* LaScMo10 in I4/mmm: DFT-LDA (remark: doubtful: it includes the strain energy of another functional's geometry) energy of mixing from ScMo5 and LaMo5 in the P4/mmm structure 8.159 meV/atom